DFT results

Zr₂Rh₂₅ (Immm), near configuration
functional: GGA-PBEsol
density of electronic states g(E) within roughly 0.4 eV on either side of the Fermi level: 1.232 states/eV per atom

ilmenite-type magnesium metagermanate, manganese atom occupying a magnesium lattice site (MnMg), on 1 of 8 sublattice sites
functional: GGA-PBEsol
net spin magnetic moment per cell: 5 μB
highest spin magnetic moment among all atomic sites: 4.146 μB

MoReS₃Te (Pmn2₁), two-dimensional crystal, 2-layer slab
functional: r2SCAN+D3(BJ)
remark: doubtful: the differences between the cells may be largely numerical noise or rounding
density of electronic states g(E) within roughly 0.2 eV on either side of the Fermi level: 0.578 states/eV per atom

triclinic CuWO4 (P-1), (110) surface, 10.3 Å film
functional: HSE
remark: not the ground state
electron affinity χ: 5.08 eV

Cu₂C₃S₃ (P-1)
functional: GGA-PBEsol
cell parameter a: 3.809 Å
b: 8.245 Å
c-axis lattice parameter: 8.283 Å

SnPtSSe3 (P3m1), neutral Pt vacancy, 24-atom cell, from the pure elements
functional: MACE-MPA-0 (machine-learned potential)
remark: doubtful: it includes the strain energy of another functional's geometry
E_f: 3.47 eV

In3Ga5Se4S4 (P1), Sb substituting for S (site 2 of 4), 1 in 8
functional: LDA
computed energy of the lowest unoccupied state relative to the highest occupied state: 0.000 eV

VRh₂Ga (P4/mmm), copper atom occupying a rhodium lattice site (Cu_Rh), on 1 of 16 sublattice sites
functional: r²SCAN
ΔE_sub: 1.19 eV

RbCa2Cl5 (Immm), (100) surface, 10.5 Å film
functional: HSE12
computed band gap: 5.79 eV

Cu₆InO₈Cl (Fm-3m)
functional: r2SCAN+D3(BJ)-ATM
density of electronic states g(E) within roughly 0.4 eV on either side of the Fermi level: 0.460 states/eV per atom

CaCu4Zn2, (101) film, about 8 Å thick (on the ordered crystal's own axes)
functional: GGA-PBEsol
cell parameter a: 6.372 Å
b: 8.062 Å
mean nearest-neighbor separation: 2.469 Å
separation of the outermost nuclei along the surface normal: 5.979 Å

MgGa₅ (C2/m)
functional: r²SCAN
remark: doubtful: it includes the strain energy of another functional's geometry
formation energy per atom: 0.02 eV per atom